TASK predicts that a regular In atom (as a self-trapping site) near the interface of amorphous HfO2 on amorphous In3GaZn2O8 (6.2 Å into the amorphous In3GaZn2O8 from interface 2, at a site bonded to 4 O) (remark: one site in one model; shallow levels aren't counted) has a stable charge q between the valence and conduction band edges of a-In3GaZn2O8 of 0.00 e.

r2SCAN meta-GGA predicts that Pca2_1 Hf0.5Zr0.5O2:La with 6.25% La on the cation sublattice and 1.56% compensating plus 3.12% uncompensated V_O on the O sublattice (stress-free, one quasi-random Hf15Zr15La2O61 cell, uniform polarization reversal with oxygen crossing the cation planes, through Pbcm) (remark: not checked against measurements) has a ferroelectric switching barrier of 133.8 meV per formula unit, an energy of the switched state referenced to the as-built state, dopants staying on the same sites of 13.3 meV per formula unit and a spontaneous polarisation along c, taken as half the switched charge of 64.7 μC cm⁻².

r2SCAN meta-GGA gives a Zn atom (bonded to 4 O at 1.94 to 2.04 Å) (the higher in coupling of 2 such) in gallium zinc oxide (amorphous, 1 Ga per 5 Zn) (defect-free, quenched sample 6) (remark: such values missed their lab check; a learned potential made the glass) a zinc-67 quadrupolar coupling C_Q of 16.2 MHz and an electric field gradient asymmetry parameter of 0.69.

PBEsol (partly with r2SCAN force constants) + T-matrix and Boltzmann transport predicts that carbon-site vanadium in zinc-blende silicon carbide (charge +1, 2 unpaired electrons, V relaxed off the site, like an interstitial beside a vacancy, no free-carrier scattering, 1e20 defects/cm³) (remark: the same calculation in r2SCAN missed its lab check on dopants that give free carriers; the defect's scattering is probably a little low; leaves out scattering by the defect's spin or reorientation; may not be converged in the phonon mesh; sensitive to a small gap between the defect's levels) has a relative reduction in κph (300 K) of 70 % and a 1/κ_defective − 1/κ_pristine at room temperature of 4.8 m K/kW.